First-principles data

tetragonal Al₂PdIr (space group P4/mmm, No. 123)
functional: DFT-r2SCAN
Ir 5d PDOS per atom integrated over occupied states: 8.2
occupied Ir 5d band center relative to the Fermi level: -3.70 eV
Pd 4d PDOS per atom integrated over occupied states: 9.4
occupied Pd 4d band center relative to the Fermi level: -4.46 eV
Al 3p PDOS per atom integrated over occupied states: 2.1
occupied Al 3p band center relative to the Fermi level: -5.06 eV

Sr6AlSb2 (space group P-62m)
functional: r2SCAN+rVV10
DOS at the Fermi level: 0.32 per eV per atom

monoclinic Nb₃TaMg₂N₆ (space group C2/m, No. 12)
functional: DFT-r2SCAN
mean Mg Bader volume: 4.4 Å^3
mean Ta Bader volume: 10.1 Å^3
mean Nb Bader volume: 11.1 Å^3
mean N Bader volume: 12.1 Å^3

monoclinic Pt₅Ni₂Co₂ (space group C2/m, No. 12)
functional: DFT-r2SCAN
Co 3d projected DOS at the Fermi level (states/eV per Co atom): 1.02
Ni 3d projected DOS at the Fermi level (states/eV per Ni atom): 1.08
Pt 5d projected DOS at the Fermi level (states/eV per Pt atom): 0.46